## W2MoS3O6 (Cmmm)
PET-OMAD-S (machine-learned potential) results
cell volume per atom: 18 Å³ per atom